amorphous HfO$_{2}$ with 6.7 OH/nm², reaction O-H* + Hf(NMe2)4 → O-Hf(NMe2)3* + HNMe2 (Hf(NMe2)4 = tetrakis(dimethylamido)hafnium) at a full inhibitor layer of dichlorodimethylsilane (bound by SiMe2Cl2 + H* → SiC2H6Cl* + HCl; 3.3 per nm²), less one molecule per cell,, in-plane cell area 1.19 nm² / r2SCAN+rVV10 (remark: one patch of a glass that a learned potential made) / transition-state H–N distance (reacting atoms): 1.45 Å / transition-state Hf–O distance (reacting atoms): 2.38 Å / transition-state O–H distance (reacting atoms): 1.11 Å / transition-state Hf–N distance (reacting atoms): 2.24 Å